Simulation summary

Within r2SCAN meta-GGA, Mo4Co3Ir (Pmm2) (at 2 GPa) is found to have a near-Fermi-level density of states (DOS, window half-width ≈ 0.2 eV) of 0.892 states/eV per atom.
Within DFT (PBEsol), Nb2Ru5Al (Pmmm) is found to have a near-Fermi-level density of states (DOS, window half-width ≈ 0.2 eV) of 0.891 states/eV per atom.
Within r2SCAN+rVV10, CdNiCe (P-62m) is found to have a near-Fermi-level density of states (DOS, window half-width ≈ 0.2 eV) of 1.368 states/eV per atom.
Within HSE06 hybrid DFT, AlPtCoTi (Pmma) is found to have a near-Fermi-level density of states (DOS, window half-width ≈ 0.2 eV) of 0.293 states/eV per atom.
Within r2SCAN meta-GGA, AgNi4Ca2As3 (P-4m2) is found to have a near-Fermi-level density of states (DOS, window half-width ≈ 0.2 eV) of 0.517 states/eV per atom.
Within MS2, Al2NbZr3C2 (P3m1) is found to have a near-Fermi-level density of states (DOS, window half-width ≈ 0.2 eV) of 0.363 states/eV per atom.
Al3Rh4W (I4/mmm) was studied in r2SCAN-L, where its near-Fermi-level density of states (DOS, window half-width ≈ 0.2 eV) equals 0.863 states/eV per atom.
Within r2SCAN meta-GGA, Cd2AgPt3 (P4/mmm) (cell parameters taken from Pt3AgZn2) is found to have a near-Fermi-level density of states (DOS, window half-width ≈ 0.2 eV) of 0.274 states/eV per atom.
Measurements on SnFe3 (D0_19, P63/mmc) find an ordered moment of 2.27 μB (for Fe, 77 K). Within r2SCAN meta-GGA, SnFe3 (Pm-3n) is found to have a near-Fermi-level density of states (DOS, window half-width ≈ 0.2 eV) of 0.365 states/eV per atom, a spin polarisation of the electronic states near the Fermi level of -38.61 % and a largest atomic spin magnetic moment of 2.826 μB.
Within DFT-LDA, Bi2CdO6 (P-31m) is found to have a near-Fermi-level density of states (DOS, window half-width ≈ 0.2 eV) of 0.307 states/eV per atom.
Within r2SCAN meta-GGA, AuTa (P4/mmm) is found to have a near-Fermi-level density of states (DOS, window half-width ≈ 0.2 eV) of 0.594 states/eV per atom, an average Fermi velocity of 6.810 10⁵ m/s, an isotropic shear modulus μ (Hill approximation) of 80.97 GPa, a Hill-averaged Young's modulus of 215.4 GPa, an elastic modulus C11 of 319.6 GPa and an elastic modulus C12 of 140.9 GPa.
Within vdW-DF2, Sn2NbS4Se2 (P3m1) is found to have a near-Fermi-level density of states (DOS, window half-width ≈ 0.2 eV) of 0.387 states/eV per atom.
Co2LaB2 (I4/mmm) ([001] axis strained uniaxially by +3%) was studied in DFT-LDA, where its near-Fermi-level density of states (DOS, window half-width ≈ 0.2 eV) equals 0.471 states/eV per atom.
Within BLYP, CGeSi3 (C2/m) (at 4 GPa) is found to have a near-Fermi-level density of states (DOS, window half-width ≈ 0.2 eV) of 0.111 states/eV per atom.
Within vdW-DF3-opt2, Sc3Au2Al2Zn2 (Cm) is found to have a near-Fermi-level density of states (DOS, window half-width ≈ 0.2 eV) of 0.637 states/eV per atom.
W2Zr3 (I4/mmm) ([001] axis strained uniaxially by +1.6%) was studied in HSE03, where its near-Fermi-level density of states (DOS, window half-width ≈ 0.2 eV) equals 1.035 states/eV per atom, its strain-induced change in total energy equals 1.187 meV per atom and its uniaxial stress σ (positive in tension) equals 1.351 GPa.
Within WC, Au3BaSi (P4/nmm) is found to have a near-Fermi-level density of states (DOS, window half-width ≈ 0.2 eV) of 0.494 states/eV per atom.
V7Mo (P4/mmm) (on the lattice of Nb7Mo) was studied in HSE06 hybrid DFT, where its near-Fermi-level density of states (DOS, window half-width ≈ 0.2 eV) equals 1.525 states/eV per atom.
VCo4Ga3 (I4/mmm) was studied in mBEEF, where its near-Fermi-level density of states (DOS, window half-width ≈ 0.2 eV) equals 0.315 states/eV per atom, its spin polarisation of the electronic states near the Fermi level equals 20.63 % and its largest atomic spin magnetic moment equals 0.816 μB.
GaAl (R-3m) was studied in r2SCAN meta-GGA, where its near-Fermi-level density of states (DOS, window half-width ≈ 0.2 eV) equals 0.381 states/eV per atom, its average Fermi velocity equals 14.88 10⁵ m/s and its structural energy difference relative to the Amm2 form equals -16.35 meV per atom.
Within HSE06 hybrid DFT, Ni2In3 (P-3m1) (-1.2% uniaxial strain along [0001]) is found to have a near-Fermi-level density of states (DOS, window half-width ≈ 0.2 eV) of 0.259 states/eV per atom.
Within DFT-LDA, ThCr2Si2-type Pd2BaAs2 (pressurized to 3 GPa) is found to have a near-Fermi-level density of states (DOS, window half-width ≈ 0.2 eV) of 0.434 states/eV per atom.
Within HSE03, Pt6TiY (P4/mmm) is found to have a near-Fermi-level density of states (DOS, window half-width ≈ 0.2 eV) of 0.364 states/eV per atom.
W2Au (I4/mmm) was studied in r2SCAN meta-GGA, where its near-Fermi-level density of states (DOS, window half-width ≈ 0.2 eV) equals 0.632 states/eV per atom and its average Fermi velocity equals 5.388 10⁵ m/s.
Within HSE06 hybrid DFT, InBiS2 (R-3m) is found to have a near-Fermi-level density of states (DOS, window half-width ≈ 0.2 eV) of 0.118 states/eV per atom.
Pd2Se3 (R-3m) was studied in LAK, where its near-Fermi-level density of states (DOS, window half-width ≈ 0.2 eV) equals 0.511 states/eV per atom.
Within r2SCAN meta-GGA, Al3AsSb2 (Cm) is found to have a near-Fermi-level density of states (DOS, window half-width ≈ 0.2 eV) of 0.478 states/eV per atom.
Sn2Si4GeC (Pm) (pressurized to 3 GPa) was studied in DFT (PBEsol), where its near-Fermi-level density of states (DOS, window half-width ≈ 0.2 eV) equals 0.135 states/eV per atom.
MgHfNi4 (F-43m) was studied in revTPSS, where its near-Fermi-level density of states (DOS, window half-width ≈ 0.2 eV) equals 0.692 states/eV per atom.
BiInAu2Ni (P3m1) (cell parameters taken from PdAu2InBi) was studied in r2SCAN meta-GGA, where its near-Fermi-level density of states (DOS, window half-width ≈ 0.2 eV) equals 0.543 states/eV per atom.
Within PBEsol+SOC, Ga2Co4TaMg (P4/mmm) ([110] axis strained uniaxially by +2.25%) is found to have a near-Fermi-level density of states (DOS, window half-width ≈ 0.2 eV) of 0.644 states/eV per atom, a largest atomic spin magnetic moment of 0.282 μB and a maximum absolute local orbital moment of 0.015 μB.
InBN2 (P-3m1) was studied in r2SCAN meta-GGA (remark: doubtful: it relaxed to a cell whose proportions differ from the given one's by over 8%), where its near-Fermi-level density of states (DOS, window half-width ≈ 0.2 eV) equals 0.319 states/eV per atom.